Calculated properties

When the titanium-indium pair (Ti_Hf–In_Hf) in baddeleyite-type HfO2 (charge 0, spin 1/2, about C1 symmetry, nucleus: O with 3 Hf at 2.04 to 2.15 Å, 2.67 Å from the atom with the most spin) is calculated with PBEsol on HSE06 geometries (remark: a lower, rearranged state exists), the isotropic ¹⁷O hyperfine coupling a is -7.50 MHz, the axial ¹⁷O hyperfine coupling b (A∥ = a + 2b) is -12.6 MHz, the quadrupole coupling eQVzz/h of ¹⁷O is 1.06 MHz and the net spin on the atom (in its Voronoi cell) is 0.080 electrons.

When zinc at the hafnium position in ordered Hf0.5Zr0.5O2 (Pc, monoclinic) (polar orthorhombic phase, Hf and Zr in alternate (001) planes, charge -1, spin 1/2, about C1 symmetry, nucleus: O with 2 Zr at 2.05 to 2.14 Å and 1 Hf at 2.15 Å, 2.77 Å from the atom with the most spin) is calculated with r2SCAN on HSE06 geometries (remark: this charge is never the stable one; in a test radical the isotropic part was over 25% off the all-electron value), the isotropic ¹⁷O hyperfine coupling a is -6.46 MHz and the axial ¹⁷O hyperfine coupling b (A∥ = a + 2b) is -4.99 MHz.

We ran HSE06 hybrid DFT on the niobium-gallium pair (Nb_Zr–Ga_Zr) in monoclinic ZrO2 (charge -1, spin 1/2, about C1 symmetry, nucleus: O with 1 Nb at 2.00 Å and 2 Zr at 2.10 to 2.14 Å, 2.0 Å from the atom with the most spin) and found that its isotropic ¹⁷O hyperfine coupling a is 4.05 MHz, its axial ¹⁷O hyperfine coupling b (A∥ = a + 2b) is -3.57 MHz, its net spin on the atom (in its Voronoi cell) is 0.024 electrons, its net s spin on the atom (in its PAW sphere) is -0.001 electrons and its net p spin on the atom (in its PAW sphere) is -0.001 electrons.

When the hydrogen-vacancy pair (H_i–V_Al) in theta-Al2O3 (charge -1, spin 1/2, on the Al site with 4 O at a mean 1.77 Å, about Cs symmetry, nucleus: O with 2 Al at 1.89 to 1.90 Å, with the most spin) is calculated with r2SCAN on HSE06 geometries (remark: in a test radical the isotropic part was over 25% off the all-electron value), the isotropic ¹⁷O hyperfine coupling a is -102 MHz and the axial ¹⁷O hyperfine coupling b (A∥ = a + 2b) is -128 MHz.

We ran PBEsol on HSE06 geometries on the vacancy-silver pair (V_O–Ag_Zn) in wurtzite ZnO (charge +2, spin 1/2, about Cs symmetry, nucleus: O with 3 Zn at 1.98 to 2.01 Å and 1 Ag at 2.13 Å, 2.13 Å from the atom with the most spin) and found that its isotropic ¹⁷O hyperfine coupling a is -39.5 MHz, its axial ¹⁷O hyperfine coupling b (A∥ = a + 2b) is -31.7 MHz, its quadrupole coupling eQVzz/h of ¹⁷O is -3.54 MHz and its net spin on the atom (in its Voronoi cell) is 0.201 electrons.

When the sodium-sodium pair (Na_Mg–Na_Mg) in B1 MgO (charge 0, spin 1, about D2h symmetry, nucleus: O with 4 Mg at 2.05 to 2.19 Å and 2 Na at 2.30 Å, with the most spin, mean of 2 alike) is calculated with DD-PBE0 on HSE06 geometries (remark: HSE06, which gave the structure, may spread the hole too far), the isotropic ¹⁷O hyperfine coupling a is -19.4 MHz, the axial ¹⁷O hyperfine coupling b (A∥ = a + 2b) is -55.8 MHz, the quadrupole coupling eQVzz/h of ¹⁷O is -14.5 MHz and the net spin on the atom (in its Voronoi cell) is 0.736 electrons.

When W on Ga's site in InGaZnO4 (P2/m) (Ga and Zn ordered in rows, charge +1, spin 1, about Cs symmetry, nucleus: O with 1 Ga at 1.92 Å, 1 W at 1.93 Å and 1 Zn at 2.04 Å, 1.93 Å from the atom with the most spin, mean of 2 alike) is calculated with r2SCAN on HSE06 geometries (remark: in a test radical the isotropic part was over 25% off the all-electron value), the isotropic ¹⁷O hyperfine coupling a is -7.02 MHz and the axial ¹⁷O hyperfine coupling b (A∥ = a + 2b) is -5.41 MHz.

We ran r2SCAN on HSE06 geometries on the vacancy-aluminum pair (V_O–Al_Si) in ZrSiO4 (I41/amd, tetragonal) (charge 0, spin 1/2, about Cs symmetry, nucleus: O with 1 Al at 1.71 Å and 2 Zr at 2.12 to 2.14 Å, 1.71 Å from the atom with the most spin) (remark: in a test radical the isotropic part was over 25% off the all-electron value) and found that its isotropic ¹⁷O hyperfine coupling a is -33.3 MHz and its axial ¹⁷O hyperfine coupling b (A∥ = a + 2b) is -8.31 MHz.

When silver at the germanium position in rutile GeO2 (P42/mnm, tetragonal) (charge -1, spin 1, about D2h symmetry, nucleus: O with 3 Ge at 1.87 to 1.90 Å, 4.46 Å from the atom with the most spin, mean of 8 alike) is calculated with r2SCAN on HSE06 geometries (remark: in a test radical the isotropic part was over 25% off the all-electron value), the isotropic ¹⁷O hyperfine coupling a is -1.41 MHz and the axial ¹⁷O hyperfine coupling b (A∥ = a + 2b) is -0.88 MHz.

We ran r2SCAN on HSE06 geometries on the titanium-lithium pair (Ti_Ga–Li_Ga) in beta-Ga2O3 (charge +1, spin 1, on the Ga site with 4 O at a mean 1.84 Å and the Ga site with 6 O at a mean 2.00 Å, about C1 symmetry, nucleus: O with 2 Ga at 1.89 to 2.01 Å and 1 Li at 1.93 Å, with the most spin) (remark: in a test radical the isotropic part was over 25% off the all-electron value) and found that its isotropic ¹⁷O hyperfine coupling a is -51.2 MHz and its axial ¹⁷O hyperfine coupling b (A∥ = a + 2b) is -57.7 MHz.

We ran PBEsol on HSE06 geometries on F on O's site next to Y on Hf's site in HfSiO4 (I41/amd) (charge +1, spin 1/2, about Cs symmetry, nucleus: O with 1 Si at 1.63 Å and 2 Hf at 2.13 to 2.25 Å, 2.72 Å from the atom with the most spin, mean of 2 alike) and found that its isotropic ¹⁷O hyperfine coupling a is -2.44 MHz, its axial ¹⁷O hyperfine coupling b (A∥ = a + 2b) is -7.15 MHz, its quadrupole coupling eQVzz/h of ¹⁷O is -2.32 MHz and its net spin on the atom (in its Voronoi cell) is 0.044 electrons.

When As on Si's site next to Hf on Si's site in α-quartz SiO2 (P3221) (charge 0, spin 1/2, about C1 symmetry, nucleus: O with 2 Si at 1.62 to 1.63 Å, 4.23 Å from the atom with the most spin) is calculated with DD-PBE0 on HSE06 geometries (remark: this charge is never the stable one), the isotropic ¹⁷O hyperfine coupling a is -3.99 MHz, the axial ¹⁷O hyperfine coupling b (A∥ = a + 2b) is -2.38 MHz, the quadrupole coupling eQVzz/h of ¹⁷O is -5.24 MHz and the net spin on the atom (in its Voronoi cell) is 0.012 electrons.

We ran PBEsol on HSE06 geometries on rhodium at the titanium position in antiferrodistortive SrTiO3 (charge 0, spin 1/2, about C1 symmetry, nucleus: O with 2 Ti at 1.88 to 2.03 Å and 2 Sr at 2.65 to 2.69 Å, 4.25 Å from the atom with the most spin) (remark: some of the distortion may be the host's own) and found that its isotropic ¹⁷O hyperfine coupling a is -1.09 MHz, its axial ¹⁷O hyperfine coupling b (A∥ = a + 2b) is -2.75 MHz, its quadrupole coupling eQVzz/h of ¹⁷O is -0.59 MHz and its net spin on the atom (in its Voronoi cell) is 0.017 electrons.

When the oxygen-tellurium pair (O_i–Te_Si) in diamond cubic Si (charge +1, spin 1/2, about Cs symmetry, nucleus: O with 2 Si at 1.60 to 1.63 Å, part of the defect, 4.02 Å from the atom with the most spin) is calculated with PBEsol on HSE06 geometries (remark: probably depends on the cell's size), the isotropic ¹⁷O hyperfine coupling a is -0.04 MHz, the axial ¹⁷O hyperfine coupling b (A∥ = a + 2b) is -0.61 MHz, the quadrupole coupling eQVzz/h of ¹⁷O is -4.88 MHz and the net spin on the atom (in its Voronoi cell) is 0.005 electrons.

When cobalt at the tin position in rutile SnO2 (charge +1, spin 1, about C2v symmetry, nucleus: O with 1 Co at 1.81 Å and 2 Sn at 2.13 Å, 1.81 Å from the atom with the most spin) is calculated with r2SCAN on HSE06 geometries (remark: the ground state is unsure; in a test radical the isotropic part was over 25% off the all-electron value), the isotropic ¹⁷O hyperfine coupling a is -4.18 MHz and the axial ¹⁷O hyperfine coupling b (A∥ = a + 2b) is -10.9 MHz.

When scandium at the yttrium position in cubic Y2O3 (charge +1, spin 1/2, on the Y site with 6 O at a mean 2.28 Å, about C1 symmetry, nucleus: O with 4 Y at 2.22 to 2.40 Å, 2.88 Å from the atom with the most spin) is calculated with HSE06 hybrid DFT, the isotropic ¹⁷O hyperfine coupling a is -12.8 MHz, the axial ¹⁷O hyperfine coupling b (A∥ = a + 2b) is -14.3 MHz, the quadrupole coupling eQVzz/h of ¹⁷O is -1.57 MHz, the field-gradient asymmetry η is 0.80, the net spin on the atom (in its Voronoi cell) is 0.083 electrons and the net s spin on the atom (in its PAW sphere) is 0.002 electrons.

When rhodium at the indium position in c-In2O3 (charge +2, spin 1, on the In site with 6 O at a mean 2.18 Å, about Ci symmetry, nucleus: O with 1 Rh at 2.02 Å and 3 In at 2.22 to 2.28 Å, 2.02 Å from the atom with the most spin, mean of 2 alike) is calculated with HSE06 hybrid DFT, the isotropic ¹⁷O hyperfine coupling a is -0.23 MHz, the axial ¹⁷O hyperfine coupling b (A∥ = a + 2b) is -2.29 MHz, the quadrupole coupling eQVzz/h of ¹⁷O is -5.51 MHz, the field-gradient asymmetry η is 0.14 and the net spin on the atom (in its Voronoi cell) is 0.005 electrons.

We ran r2SCAN on HSE06 geometries on the nitrogen-aluminum pair (N_O–Al_La) in A-La2O3 (charge 0, spin 1/2, on the O site with 6 La at a mean 2.73 Å, about Cs symmetry, nucleus: O with 1 Al at 1.80 Å and 3 La at 2.55 to 2.66 Å, 3.2 Å from the atom with the most spin, mean of 2 alike) (remark: this charge is never the stable one; in a test radical the isotropic part was over 25% off the all-electron value) and found that its isotropic ¹⁷O hyperfine coupling a is -5.55 MHz and its axial ¹⁷O hyperfine coupling b (A∥ = a + 2b) is -3.52 MHz.